monoclinic CrTa4NbSi6 (P2/m, monoclinic)
functional: DFT-r2SCAN
longitudinal speed of sound in a polycrystal: 5.093 km/s
transverse speed of sound in a polycrystal: 2.651 km/s
elastic Debye temperature: 345.6 K

tetragonal Cu2CoAl3 (P4/mmm, tetragonal)
functional: DFT-r2SCAN
calculated band gap: 0.0 eV

tetragonal InBi (indium monobismuthide) (P4/mmm, tetragonal), P = 1 GPa
functional: BLYP
density of states within about 0.2 eV of the Fermi level: 0.576 states/eV per atom

tetragonal MgPd4Ag4 (I4/mmm, tetragonal), (110)-plane biaxial strain: +3%
functional: MACE-MPA-0 (machine-learned potential)
energy relative to the unstrained cell: 7.403 meV/atom
mean in-plane stress, positive in tension: 2.089 GPa

tetragonal Sr2CdO3 (I4/mmm, tetragonal)
functional: DFT-r2SCAN
volume: 16 Å³ per atom

CoAl6 (R-3m)
functional: DFT-r2SCAN
volume: 15 Å³ per atom

ScInO3 (Pmn21)
functional: optB86b-vdW
remark: doubtful: it includes the strain energy of another functional's geometry
formation energy: -2.6 eV per atom

hexagonal Hf4MgN2Se (P-6m2, hexagonal)
functional: DFT-r2SCAN
formation energy: -1.2 eV per atom